First-principles data

formula & space group & theory & remark & mixing enthalpy with respect to C2/m Rb$_{2}$BaCd$_{2}$Se$_{4}$ and C2/m Rb$_{2}$BaCd$_{2}$S$_{4}$ [meV/atom] \\
\hline
Rb$_{2}$BaCd$_{2}$SeS$_{3}$ & Cm, no. 8 & TPSSh & doubtful: it includes the strain energy of another functional's geometry & 5.602 \\